First-principles data

With r2SCAN meta-GGA, we obtain for Cs<sub>3</sub>Cd<sub>2</sub>F<sub>7</sub> (No. 139) a mean electron effective mass of 0.50 m_e.